Calculated properties

| compound | symmetry | functional | reflectance at 450 nm [%] | reflectance at 550 nm [%] | reflectance at 633 nm [%] | reflectance at 650 nm [%] |
|---|---|---|---|---|---|---|
| LaPd2PtSi | I4mm, #107 | r2SCAN meta-GGA | 47 | 51 | 51 | 50 |
| Hf5AuSb3 | P63/mcm, #193 | r2SCAN meta-GGA | 46 | 52 | 54 | 54 |
| La2Cu7Zn3 | P2/m | r2SCAN meta-GGA | 45 | 56 | 74 | 76 |
| Au2AlSn2 | Cmc21 | r2SCAN meta-GGA | 58 | 59 | 62 | 63 |